| Crystal | Symmetry | Theory | Result |
|---|---|---|---|
| V4W3Mo | Pmmm | r²SCAN | imaginary dielectric function ε2 (interband only) at 3 eV 21; imaginary dielectric function ε2 (interband only) at 5 eV 20 |
| Ni3Bi2Se2 | R-3m | r²SCAN | imaginary dielectric function ε2 (interband only) at 3 eV 13; imaginary dielectric function ε2 (interband only) at 5 eV 6.9 |
| MoGa | P4/nmm | r²SCAN | imaginary dielectric function ε2 (interband only) at 3 eV 34; imaginary dielectric function ε2 (interband only) at 5 eV 14 |
| CuAl | Cmcm | r²SCAN | imaginary dielectric function ε2 (interband only) at 3 eV 20; imaginary dielectric function ε2 (interband only) at 5 eV 5.8 |
| Y4CuZn2Al | R-3m | r²SCAN | imaginary dielectric function ε2 (interband only) at 3 eV 14; imaginary dielectric function ε2 (interband only) at 5 eV 5.6 |
| TaZn | P4/mmm | r²SCAN | imaginary dielectric function ε2 (interband only) at 0.5 eV 50; imaginary dielectric function ε2 (interband only) at 0.75 eV 40; imaginary dielectric function ε2 (interband only) at 1 eV 32; imaginary dielectric function ε2 (interband only) at 1.25 eV 28; imaginary dielectric function ε2 (interband only) at 1.5 eV 25; imaginary dielectric function ε2 (interband only) at 2 eV 21 |
| CoAuSb2 | P-3m1 | r²SCAN | imaginary dielectric function ε2 (interband only) at 0.5 eV 40; imaginary dielectric function ε2 (interband only) at 0.75 eV 34; imaginary dielectric function ε2 (interband only) at 1 eV 29; imaginary dielectric function ε2 (interband only) at 1.25 eV 27; imaginary dielectric function ε2 (interband only) at 1.5 eV 28; imaginary dielectric function ε2 (interband only) at 2 eV 20 |
| RhRuTe4 | P2_1/c | r²SCAN | imaginary dielectric function ε2 (interband only) at 0.5 eV 20; imaginary dielectric function ε2 (interband only) at 0.75 eV 12; imaginary dielectric function ε2 (interband only) at 1 eV 5.6; imaginary dielectric function ε2 (interband only) at 1.25 eV 3.5; imaginary dielectric function ε2 (interband only) at 1.5 eV 8.5; imaginary dielectric function ε2 (interband only) at 2 eV 17 |
| Hg2Tl6Te3 | P-1 | r2SCAN+rVV10 | imaginary dielectric function ε2 (interband only) at 3 eV 20; imaginary dielectric function ε2 (interband only) at 5 eV 3.3 |
| BaAlSi | Pnma | r²SCAN | imaginary dielectric function ε2 (interband only) at 3 eV 12; imaginary dielectric function ε2 (interband only) at 5 eV 6.9 |
| RhCuAl2 | Cmme | r²SCAN | imaginary dielectric function ε2 (interband only) at 3 eV 17; imaginary dielectric function ε2 (interband only) at 5 eV 9.8 |
| Mg2Zn4Ga5 | Immm | r²SCAN | imaginary dielectric function ε2 (interband only) at 3 eV 9.2; imaginary dielectric function ε2 (interband only) at 5 eV 1.7 |